Calculated properties

Cu3Pd3Au6In4 (Fmmm) by BLYP (remark: doubtful: it includes the strain energy of another functional's geometry) => E_mix (ref. Pd3Au3In2 and Cu3Au3In2, both Pmmm) -6.255 meV per atom
CuPd5Au6In4 (Fmmm) by BLYP (remark: doubtful: it includes the strain energy of another functional's geometry) => E_mix (ref. Pd3Au3In2 and Cu3Au3In2, both Pmmm) 0.081 meV per atom